1. dissociative ionization of gaseous RuO2(OH) by electron impact to give RuO2 + OH⁺ + 2 e⁻: CCSD(T)//ωB97X-D3(BJ) (remark: not checked against measurements; some of this molecule's thresholds have a large triples correction) thermochemical threshold at 0 K 16.22 eV
2. gas-phase dissociative electron attachment e⁻ + tBuNH2 → NHtBu + H⁻, parent molecule: tert-butylamine: B2GP-PLYP-D3(BJ)//ωB97X-D3(BJ) (remark: not checked against measurements) thermochemical threshold at 0 K 3.67 eV